Simulation summary

| crystal | symmetry | case | method | E$_{vac}$ − E$_{CBM}$ [eV] |
|---|---|---|---|---|
| ZnCd$_{4}$Te$_{5}$(01-120) surface | R3m | ZnCd4Te5-terminated, with ZnCd4Te5 beneath, from the bulk band edges | hybrid DFT (HSE06) | 4.05 |
| CrAlLa$_{3}$S$_{7}$(100) surface | P2$_{1}$ | La-terminated, with LaS$_{2}$ beneath, from the bulk band edges | DFT (r2SCAN) | 2.29 |
| ScNi$_{2}$SbO$_{6}$(11-20) surface | R3 | O-terminated, with 2 O beneath, from the bulk band edges | r²SCAN+U | 4.08 |
| Au$_{2}$MgF$_{8}$(001) surface | C2/m | AuF$_{4}$-terminated, with Mg beneath, from the bulk band edges | hybrid DFT (HSE06) | 5.58 |